clean TiN (100) facet, Mo(CO)6 adsorbed on a full inhibitor layer of ethanol (bound by EtOH → C2H5O* + ½ H2; 6.7 per nm²), less one molecule per cell,, 1.78 nm² supercell | r2SCAN+rVV10 (remark: not checked against measurements) | adsorption energy of the intact molecule, negative when bound: -0.57 eV